DFT results

| crystal | space group | system | theory | remark | result |
|---|---|---|---|---|---|
| gamma-Nb₄N₃ | - | strained +1.2% in shear between [110] and [001] | PBE | - | density of states N(E) averaged over approximately EF ± 0.2 eV 0.406 states/eV per atom; strain-induced change in total energy 0.523 meV/atom; tangential stress 1.164 GPa |
| Pt₃NiGe₂Si₂ | Pm, #6 | +3.6% axial strain along [010] at fixed cross-section | PBE | - | density of states N(E) averaged over approximately EF ± 0.2 eV 0.304 states/eV per atom; applied uniaxial stress (σ > 0 for tension) 7.101 GPa |
| Ba₂AgAuAs₂ | P6̄m2, #187 | - | revPBE | doubtful | density of states N(E) averaged over approximately EF ± 0.2 eV 0.044 states/eV per atom |
| antiperovskite Co₃SnC | - | - | PBE | - | density of states N(E) averaged over approximately EF ± 0.2 eV 0.760 states/eV per atom; spin polarization near the Fermi level -24.15 %; maximum local spin moment 0.620 μ_B |